Computed values

Sn2STe [Pmc21], (010) surface, 13.8 Å film by DFT-LDA (remark: doubtful: it includes the strain energy of another functional's geometry) → surface energy 0.33 J/m2
VPt₃SSe₇ [Pm, monoclinic], point defect S_{Pt}× (site 2 of 3), 24-atom cell by r²SCAN+D3(BJ) → mean outward shift of the defect site's first shell of neighbours 0.034 Å, largest shift of a host atom 0.077 Å
Ca2MgZnN [P4/mmm] by HSE12s → calculated band gap 0.00 eV
BaPtZn [P63/mmc] by DFT (PBEsol) (remark: doubtful) → density of states within about 0.4 eV of the Fermi level 0.404 states/eV per atom
(101)-oriented Zr₄ZnGa surface [P4/mcc, tetragonal], 8.2 Å film by hybrid DFT (HSE06) (remark: doubtful: it includes the strain energy of another functional's geometry) → surface energy 1.72 J/m2
La₂Au₂Al [P4/mbm, tetragonal], point defect V_{Au}×, 30-atom cell, from the pure elements by r²SCAN+SOC (remark: doubtful: it includes the strain energy of another functional's geometry) → defect formation energy 1.70 eV
Pb₅SSe₂Te₂ [I4mm, tetragonal] by HISS → mean electron mass 0.44 m_e
(112̄0)-oriented NaLiCuF₆ surface [P312, trigonal], 10.1 Å film by DFT (PBEsol) (remark: doubtful: this method may have relaxed the cell to another structure than the given one) → density of states within about 0.2 eV of the Fermi level 0.534 states/eV per atom, spin polarisation near the Fermi level -22.54 %, largest spin moment on one atom 0.526 μB
stishovite (SiO₂), (100) surface plane, 8.4 Å film by hybrid DFT (HSE06) → surface energy 1.19 J/m2; vs experimental value: SiO2 (phase not stated): mean surface energy 0.287 J/m²
CoGe [R3̄m, rhombohedral] by MS2 → density of states within about 0.4 eV of the Fermi level 0.291 states/eV per atom, spin polarisation near the Fermi level 17.29 %, largest spin moment on one atom 0.947 μB
ScZr₂N₃, (10-10) film, about 11 Å thick ({211} on the underlying cubic axes) by hybrid DFT (HSE06) → density of states within about 0.2 eV of the Fermi level 0.261 states/eV per atom
Pb2CdS2Se [I4/mmm], P substituting for S, 10% P by DFT (r2SCAN) → lattice constant a 4.165 Å, lattice constant c 17.51 Å, mean distance from the doped site to its 6 nearest neighbours 2.879 Å, change in volume per atom -0.918 %
(100)-oriented BaFeP surface [P4/nmm, tetragonal], 5.7 Å film by hybrid DFT (HSE06) → density of states within about 0.2 eV of the Fermi level 0.400 states/eV per atom, spin polarisation near the Fermi level -30.55 %, largest spin moment on one atom 3.168 μB
(100)-oriented KCuO₂ surface [Cmcm, orthorhombic], 8.9 Å film by HSEsol → ionization energy 4.95 eV
CaSc₂Cu₉ [C2/m, monoclinic], point defect Sc_{Cu}× (site 3 of 3), 36-atom cell by DFT (PBEsol) (remark: doubtful: the k-mesh, or the interpolation on it, may be too coarse) → density of states within about 0.4 eV of the Fermi level 0.627 states/eV per atom
chalcopyrite MgGeAs₂, point defect Pt_{Ge}, 1 in 8 by hybrid DFT (HSE06) (remark: doubtful) → calculated widest gap near the Fermi level 0.449 eV
TiCuAl [Amm2, orthorhombic], point defect Li_{Cu} (site 2 of 3), 1 in 12 by hybrid DFT (HSE06) → density of states within about 0.4 eV of the Fermi level 0.362 states/eV per atom, spin polarisation near the Fermi level -0.40 %, net spin moment of the cell 17.18 μB, largest spin moment on one atom 1.289 μB
SiC₂N₄ [Pn3̄m, cubic], point defect Be_{C}, 1 in 16 by DFT-LDA (remark: doubtful: it includes the strain energy of another functional's geometry) → substitution energy 2.89 eV
TaWN [P4/nmm] by DFT (r2SCAN) → density of states within about 0.4 eV of the Fermi level 0.246 states/eV per atom
ZrSc₂Pt₃Zn₃ [Amm2, orthorhombic] by DFT (PBEsol) → density of states within about 0.4 eV of the Fermi level 0.679 states/eV per atom, highest zone-centre vibration of the computed cell 229.1 cm⁻¹, energy of mixing from ScPtZn and ZrPtZn in the P-62m structure 2.751 meV/atom
BeZnSe₂ [Pmc2₁, orthorhombic] by DFT (PBEsol) → energy of formation -0.71 eV/atom
Cu₂SiTe₃ [Cc, monoclinic], point defect I_{Te} (site 3 of 3), 1 in 18 by MGGAC → calculated widest gap near the Fermi level 0.417 eV, calculated gap between filled and empty levels 0.417 eV
(010)-oriented GaAl₂PSb₂ surface [Cm, monoclinic], 6.3 Å film by HSEsol → ionization energy 5.50 eV
Hg2MgZn7Se2Te8 [Cm] by PET-OMat-S (machine-learned potential) → energy of formation -0.48 eV/atom
(100)-oriented YFeB surface [P4/nmm, tetragonal], 8.8 Å film by DFT (PBEsol) → work function 3.78 eV
MgZn₅S₄Se₂ [P3m1, trigonal], point defect V_{S}× (site 2 of 4), 36-atom cell, from the pure elements by DFT (r2SCAN) → defect formation energy 4.24 eV
BaBiO₃ [R3, rhombohedral], point defect V_{Ba}× (site 2 of 2), 30-atom cell by DFT (PBEsol) (remark: doubtful) → net spin moment of the cell 0.250 μB, largest spin moment on one atom 0.033 μB
C16 Al₂Cu, point defect Nb_{Cu}, 12.5% Nb by MS-B86bl → density of states within about 0.4 eV of the Fermi level 0.383 states/eV per atom
Ca₂Ni₃P₄ [P4̄m2, tetragonal] by OFR2 → density of states within about 0.4 eV of the Fermi level 0.505 states/eV per atom
(112̄0)-oriented Pb₂CdSnTe₄ surface [R3m, rhombohedral], 11.2 Å film by vdW-DF-cx → ionization energy 4.84 eV
NaAcFeH₆ [P3m1, trigonal], point defect Na_{Fe}×, 54-atom cell by DFT (PBEsol) → calculated widest gap near the Fermi level 0.910 eV, calculated gap between filled and empty levels 0.000 eV
CaP [P6̄2m, hexagonal] by r²SCAN+D4 → energy of formation -1.25 eV/atom